Simulation summary

hydroxylated hexagonal La2O3(0001), with 10.0 OH per nm², N atom (in C6H19N3OTa; bonded to 2 C and Ta) of the adsorbed product of the step O-Ta(NMe2)4* + H2O → O-Ta(NMe2)3(OH)* + HNMe2 (earlier: Ta(NMe2)5 binds at O-H and loses NMe2 as HNMe2), coverage 0.83 per nm² / r²SCAN ΔSCF on r²SCAN+rVV10 geometries (remark: not checked against measurements; one of several forms of this termination; the surface is metastable, as it has a lower form; the product may have lower forms; a little less sure, as it converged slowly) / N 1s core-level shift referenced to N with 2 C neighbours and one Ta neighbour in Ta(NMe2)5 vapour, averaged over 5 such atoms: -2.01 eV / core-hole screening contribution to the nitrogen 1s shift relative to N bonded to 2 C and Ta in gaseous Ta(NMe2)5, mean of 5 such atoms: -0.75 eV
bare Cu(111) slab, N atom (bonded to O and Co, and to 2 Cu of the surface) of intact adsorbed Co(CO)3(NO), adsorption density 1.14 nm⁻² / RPBE ΔSCF on r²SCAN+rVV10 geometries (remark: not checked against measurements) / N 1s CLS with the bare substrate's work function added, vs. gaseous Co(CO)₃(NO) (N site bonded to O and Co): -5.15 eV
bare Ir(111) slab, N atom (in C8H20N2Si; bonded to 2 C and Si) of reacted SiH2(NEt2)2 (split into C8H20N2Si (on Ir) and 2 × H (on Ir)), adsorption density 0.63 nm⁻² / PBEsol ΔSCF on r²SCAN+rVV10 geometries (remark: not checked against measurements; other products may be lower) / core-level N 1s binding-energy shift (relative to N bonded to 2 C and Si in gaseous SiH2(NEt2)2, after adding the adsorbate-free surface's work function): 0.09 eV
a-InGaZnO₄ functionalized with OH at 6.9 groups/nm², N atom (in C6H16N2Zr; bonded to 2 C and Zr; one of 2 alike) of the adsorbed product of the step O-H* + O-Zr(NEtMe)3* → (O)2Zr(NEtMe)2* + HNEtMe (earlier: Zr(NEtMe)4 binds at O-H and loses NEtMe as HNEtMe), adsorption density 0.86 nm⁻² / r²SCAN ΔSCF on r²SCAN+rVV10 geometries (remark: not checked against measurements; one small patch, and a learned potential made the glass; the surface is metastable, as it has a lower form; the product may have lower forms) / N 1s core-electron binding energy shift ΔCEBE relative to N with 2 C and Zr as bonded neighbours in Zr(NEtMe)4 vapour: -0.44 eV / initial-state part of the N 1s shift (relative to N bonded to 2 C and Zr in gaseous Zr(NEtMe)4): 0.28 eV / final-state (screening) part of the N 1s shift (relative to N bonded to 2 C and Zr in gaseous Zr(NEtMe)4): -0.72 eV
gaseous trisilylamine (SiH3(NSi2H6)), N atom (bonded to 3 Si), isolated molecule / all-electron r²SCAN ΔSCF on r²SCAN+rVV10 geometries / ΔEB(N 1s) relative to N bound to 3 H in NH₃(g): -1.68 eV
bare Co(0001) slab, N atom (in CH3N; bonded to C, and to 3 Co of the surface) of the adsorbed product of the step NMe2* → NMe* + CH3* (earlier: NMe2 is adsorbed alone), adsorption density 1.19 nm⁻² / r²SCAN ΔSCF on r²SCAN+rVV10 geometries (remark: not checked against measurements; the product may have lower forms) / core-level N 1s binding-energy shift (relative to N bonded to H and 2 C in gaseous HNMe2, after adding the adsorbate-free surface's work function): -2.94 eV / initial-state part of the N 1s shift (relative to N bonded to H and 2 C in gaseous HNMe2, after adding the adsorbate-free surface's work function): 1.85 eV / final-state (screening) part of the N 1s shift (relative to N bonded to H and 2 C in gaseous HNMe2, after adding the adsorbate-free surface's work function): -4.79 eV
clean (100)-oriented MgO surface, N atom (bonded to 2 C and Zr, and to Mg of the surface; N-C 1.46 Å, N-Zr 2.09 Å, N-surface Mg 2.45 Å) of intact adsorbed Zr(NMe2)4, adsorption density 0.71 nm⁻² / HSE06 ΔSCF on r²SCAN+rVV10 geometries (remark: not checked against measurements) / ΔEb(N 1s) vs. gas-phase Zr[N(CH3)2]4 (N bonded to 2 C and Zr): -0.14 eV
bare α-Al2O3(0001), N atom (bonded to 2 C and Ta) of intact adsorbed Ta(NtBu)(NEt2)3, coverage 0.73 per nm² / PBEsol ΔSCF on r²SCAN+rVV10 geometries (remark: not checked against measurements; partly dissociated, with a bond stretched by over 18%) / ΔBE N 1s (ref. N bonded to 2 C and Ta in gaseous Ta(NtBu)(NEt2)3): 0.44 eV
Si3N4 on the polar faces of GaN, N atom (bonded to 1 N at 1.64 Å, 2 Si at 1.78 to 1.82 Å and 1 Ga at 2.06 Å; 2.7 Å from the defect's centre; 1.3 Å into the amorphous Si3N4 from the interface at the Ga face (0001) of GaN) at an N dangling bond (backed by two Si and one Ga) (charge +1; 1.3 Å into the amorphous Si3N4 from the interface at the Ga face (0001) of GaN) in a stack / HSE06 ΔSCF (remark: atoms' shifts narrowly missed their lab check; one small model of the interface; includes a wider rearrangement of the stack; includes this model's interface dipole) / ΔEB(N 1s) with respect to the mean EB inside the GaN without the defect: 2.05 eV
zinc monoselenide (ZnSe), In_Zn-N_Se, charge 0, atom: N with 3 Zn at 1.99 Å and 1 In at 2.12 Å, part of the defect / r²SCAN ΔSCF (remark: such values missed their lab check) / N 1s binding energy minus that of nitrogen substituting for selenium in charge state -1: 0.66 eV / N 1s initial-state CLS vs. N_Se (q = -1): 0.76 eV / final-state component of the N 1s CLS (vs. N_Se with q = -1): -0.10 eV
unterminated 4H-SiC(112̄0) surface, N atom (in C4H12NSi; bonded to 2 C and Si, and to Si of the surface) of reacted SiMe3(NMe2) (split into C4H12NSi (on C and Si) and CH3 (on Si)), adsorption density 0.93 nm⁻² / r²SCAN ΔSCF on r²SCAN+rVV10 geometries (remark: not checked against measurements; other products may be lower) / N 1s core-level shift (CLS) from the N site with 2 C and one Si as nearest neighbors in an isolated DMATMS molecule: 1.86 eV / initial-state contribution to the N 1s core-level shift relative to N bonded to 2 C and Si in gas-phase SiMe3(NMe2): 3.75 eV / final-state contribution to the N 1s core-level shift relative to N bonded to 2 C and Si in gas-phase SiMe3(NMe2): -1.89 eV
Si(100)-(2×1) with one OH and one H coadsorbed on each dimer in a non-alternating arrangement along the row, N atom (in C3HCoNO4; bonded to H, O and Co, and to Si of the surface) of reacted Co(CO)3(NO) (turned into C3HCoNO4 (with H from the slab, on Si)), adsorption density 0.85 nm⁻² / PBEsol ΔSCF on r²SCAN+rVV10 geometries (remark: not checked against measurements; the surface is metastable, as it has a lower form; other products may be lower; less sure, as electrons probably drifted into a level that the hole pulls down) / N 1s core-level shift (CLS) from the N with O and Co as bonded neighbors in an isolated Co(CO)₃(NO) molecule: -3.94 eV
slab of Al₀.₂₅Ga₀.₇₅N with Si₃N₄-covered polar faces, N atom (bonded to 2 Al at 1.80 to 1.81 Å and 1 Ga at 1.84 Å; 0.0 Å from the defect's centre; 0.9 Å into the Al0.25Ga0.75N from the interface at the N face (000-1) of Al0.25Ga0.75N) at an N dangling bond (backed by two Al and one Ga) (charge -1; 0.9 Å into the Al0.25Ga0.75N from the interface at the N face (000-1) of Al0.25Ga0.75N) in a stack / PBEsol ΔSCF on HSE06 geometries (remark: atoms' shifts narrowly missed their lab check; one small model of the interface) / ΔEB(N 1s) with respect to the mean EB inside the Al₀.₂₅Ga₀.₇₅N without the defect: -1.84 eV / N 1s binding energy shift due to initial-state effects, relative to the line averaged over the Al₀.₂₅Ga₀.₇₅N interior before the defect is introduced: -2.02 eV / final-state contribution to the N 1s binding-energy shift relative to the mean line inside defect-free Al₀.₂₅Ga₀.₇₅N: 0.18 eV
clean NiSi(010) (Pnma setting, b the shortest axis), N atom (bonded to H and 2 C, and to Si of the surface) of intact adsorbed pyrrole, adsorption density 0.89 nm⁻² / RPBE ΔSCF on r²SCAN+rVV10 geometries (remark: not checked against measurements; the thin slab distorts; the surface is metastable, as it has a lower form) / core-level N 1s binding-energy shift (relative to N bonded to H and 2 C in gaseous pyrrole, after adding the adsorbate-free surface's work function): -1.00 eV
α-cristobalite SiO2(101) with 4.9 single silanols per nm², N atom (in C6H17N3Zr; bonded to 2 C and Zr; N-C 1.35 to 1.46 Å, N-Zr 2.10 Å) of the adsorbed product of the step O-Zr(NMe2)3* + H → O-Zr(NMe2)2(NMeCH2)* + H2 (earlier: Zr(NMe2)4 binds at O-H and loses NMe2 as HNMe2), coverage 0.61 per nm² / PBEsol ΔSCF on r²SCAN+rVV10 geometries (remark: not checked against measurements; the product may have lower forms) / ΔEb(N 1s) vs. gas-phase Zr[N(CH3)2]4 (N bonded to 2 C and Zr): 0.71 eV
bare W(110), N atom (in C8H21N2Si; bonded to 2 C and Si) of reacted SiH2(NEt2)2 (split into C8H21N2Si (on W) and H (on W)), coverage 0.67 per nm² / r²SCAN ΔSCF on r²SCAN+rVV10 geometries (remark: not checked against measurements; other products may be lower) / core-level N 1s binding-energy shift (relative to N bonded to 2 C and Si in gaseous SiH2(NEt2)2, after adding the adsorbate-free surface's work function): -0.25 eV / initial-state part of the N 1s shift (relative to N bonded to 2 C and Si in gaseous SiH2(NEt2)2, after adding the adsorbate-free surface's work function): 1.54 eV / final-state (screening) part of the N 1s shift (relative to N bonded to 2 C and Si in gaseous SiH2(NEt2)2, after adding the adsorbate-free surface's work function): -1.79 eV
Al₀.₂₅Ga₀.₇₅N grown pseudomorphically on GaN(0001), N atom (bonded to 4 Ga at 1.93 to 1.97 Å; 3.2 Å from the defect's centre; 4.2 Å into the GaN from the interface at the Ga face (0001) of GaN) at an N vacancy (charge +1; 4.2 Å into the GaN from the interface at the Ga face (0001) of GaN) in a stack / PBEsol ΔSCF on HSE06 geometries (remark: atoms' shifts narrowly missed their lab check; one small model of the interface; the alloy is an ordered stand-in) / N 1s core-level shift relative to the same atom in the defect-free structure: 0.36 eV / N 1s initial-state shift referenced to the same atom without the defect: 0.48 eV / final-state (screening) contribution to the N 1s binding energy shift relative to the same atom in the defect-free structure: -0.12 eV
bare Si₀.₅Ge₀.₅(100) in the p(2×2) buckled-dimer reconstruction, N atom (bonded to 2 C and Hf; one of 2 alike) of intact adsorbed Hf(NMe2)4, adsorption density 0.82 nm⁻² / PBEsol ΔSCF on r²SCAN+rVV10 geometries (remark: not checked against measurements; one random arrangement of the alloy; a bond of the surface opens) / N 1s binding energy shift relative to N bonded to 2 C and one Hf in gas-phase TDMAH: -0.03 eV
bare InAs(110), N atom (in C2H6N; bonded to 2 C, and to In of the surface) of the adsorbed product of the step SiMe3(NMe2) → SiMe3* + NMe2*, coverage 0.64 per nm² / HSE06 ΔSCF on r²SCAN+rVV10 geometries (remark: not checked against measurements; the product may have lower forms) / N 1s core-level shift (CLS) from the N site with 2 C and one Si as nearest neighbors in an isolated DMATMS molecule: -2.26 eV
gallium mononitride (GaN), B_Ga-Beᵢ, charge 0, atom: N with 1 B at 1.44 Å, 1 Be at 1.64 Å and 2 Ga at 1.97 Å, 1.4 Å from the defect / r²SCAN ΔSCF (remark: such values missed their lab check) / N 1s core-level shift relative to the perfect crystal: -0.06 eV / initial-state N 1s binding-energy shift with respect to the pristine crystal: -0.31 eV / screening contribution to the N 1s binding-energy shift with respect to the pristine crystal: 0.25 eV
SiO2 on the polar faces of GaN, N atom (bonded to 1 O at 1.49 Å and 2 Ga at 1.94 to 1.95 Å; bonded to the added O; 1.0 Å into the GaN from the interface at the Ga face (0001) of GaN) at a Ga dangling bond (backed by three N) with added O (charge +1; 0.3 Å into the GaN from the interface at the Ga face (0001) of GaN) in a stack / PBEsol ΔSCF on HSE06 geometries (remark: atoms' shifts narrowly missed their lab check; one small model of the interface) / ΔEB(N 1s) with respect to the mean EB inside the GaN without the defect: 2.01 eV / N 1s binding energy shift due to initial-state effects, relative to the line averaged over the GaN interior before the defect is introduced: 2.07 eV / final-state contribution to the N 1s binding-energy shift relative to the mean line inside defect-free GaN: -0.06 eV
hydroxylated (1̄11) facet of m-HfO₂ bearing 2.3 terminal and 2.3 bridging OH groups plus 2.3 adsorbed H₂O per nm², N atom (in C6H18N3Zr; bonded to 2 C and Zr, and to Hf of the surface) of the adsorbed product of the step O-H* + Zr(NMe2)4 → O-Zr(NMe2)3* + HNMe2, adsorption density 0.76 nm⁻² / r²SCAN ΔSCF on r²SCAN+rVV10 geometries (remark: not checked against measurements; the product may have lower forms) / ΔEb(N 1s) vs. gas-phase Zr[N(CH3)2]4 (N bonded to 2 C and Zr): 0.24 eV / initial-state ΔBE of N 1s (reference: N bonded to 2 C and Zr in Zr(NMe2)4 vapor): 1.30 eV / screening part of the nitrogen 1s chemical shift, ref. N bound to 2 C and Zr in gaseous TDMAZ: -1.06 eV
bare Mo(110) slab, N atom (bonded to 2 C and Mo, and to Mo of the surface; one of 3 alike) of intact adsorbed Mo(NMe2)4, adsorption density 0.89 nm⁻² / PBEsol ΔSCF on r²SCAN+rVV10 geometries (remark: not checked against measurements; partly dissociated, with a bond stretched by over 18%) / core-level N 1s binding-energy shift (relative to N bonded to 2 C and Mo in gaseous Mo(NMe2)4, after adding the adsorbate-free surface's work function): 0.15 eV
Ru(0001), with a full layer of H in fcc hollows, N atom (in C12H31MoN4, which has no bond to the surface; bonded to 2 C and Mo) of reacted Mo(NtBu)2(NMe2)2 (turned into C12H31MoN4 (with H from the slab, with no bond to the surface)), coverage 0.63 per nm² / PBEsol ΔSCF on r²SCAN+rVV10 geometries (remark: not checked against measurements; other products may be lower; a charge-transfer final state, so the main line may lie higher) / core-level N 1s binding-energy shift (relative to N bonded to 2 C and Mo in gaseous Mo(NtBu)2(NMe2)2, after adding the adsorbate-free surface's work function): 0.71 eV